CsCr(AsO4)2 in C2/m
functional: r²SCAN+U
computed least direct gap: 0.37 eV